Calculated properties

orthorhombic-phase (100) Hf0.5Zr0.5O2 on top of a-SiO2, Zr atom (bonded to 7 O at 1.97 to 2.67 Å; 2.6 Å from the defect's centre; 1.2 Å into the orthorhombic Hf0.5Zr0.5O2 from the interface) at interstitial H (charge +1; 0.4 Å into the orthorhombic Hf0.5Zr0.5O2 from the interface) in a stack by PBEsol ΔSCF on HSE06 geometries (remark: atoms' shifts narrowly missed their lab check; one small model of the interface; the alloy is an ordered stand-in) -> ΔE_B(Zr 3d) relative to the same atom in the defect-free system 0.40 eV, Zr 3d core-level shift in the initial-state approximation, with respect to the same atom in the absence of the defect 0.40 eV, final-state (screening) contribution to the Zr 3d binding energy shift relative to the same atom in the defect-free structure 0.00 eV